First-principles data

AgCo3 (No. 221), on the lattice of RhCo3 / GGA-PBE / nearest-neighbor distance averaged over all atoms: 2.562 angstrom / mean distance between the silver site and the 12 closest atoms: 2.562 angstrom
Co3Fe3Pt2 (No. 115), +1% biaxial strain in the (001) plane, other dimensions held / GGA-PBE / nearest-neighbor distance averaged over all atoms: 2.614 angstrom / d_min(Pt–first shell): 2.607 angstrom / largest Pt–ligand distance in the first coordination shell: 2.663 angstrom
PbS2Sn (No. 123), on the lattice of PbSnSe2 / GGA-PBE / nearest-neighbor distance averaged over all atoms: 3.065 angstrom / mean distance between the sulfur site and the 6 closest atoms: 3.067 angstrom
niobium diselenide, 2D sheet, +2% biaxial strain in its plane / GGA-PBE / nearest-neighbor distance averaged over all atoms: 2.632 angstrom / thickness excluding van der Waals radii: 3.313 angstrom / d_min(Se–first shell): 2.632 angstrom / largest Se–ligand distance in the first coordination shell: 2.632 angstrom